Calculations on MoNi2B4 (Immm, no. 71) with DFT-r2SCAN yield a N(EF) of 0.41 per eV per atom. Calculations on Ti2NiPdCu2Al2 (P-4m2, no. 115) with DFT-r2SCAN yield a N(EF) of 0.44 per eV per atom. Calculations on La2ZnGa (P4/mmm, no. 123) with DFT-r2SCAN yield a N(EF) of 1.15 per eV per atom. With DFT-r2SCAN, we obtain for Ca5MgZn4 (P4/mmm, no. 123) a N(EF) of 0.63 per eV per atom. Calculations on Ti3W3B4 (Amm2, no. 38) with DFT-r2SCAN yield a N(EF) of 0.31 per eV per atom. Calculations on Y3IrZn3 (C2/m, no. 12) with DFT-r2SCAN yield a N(EF) of 0.77 per eV per atom. With DFT-r2SCAN, we obtain for Sc6Sn5 (Ibam) a N(EF) of 0.66 per eV per atom. Calculations on Y3Ir8B6 (Fmmm) with DFT-r2SCAN yield a N(EF) of 0.16 per eV per atom.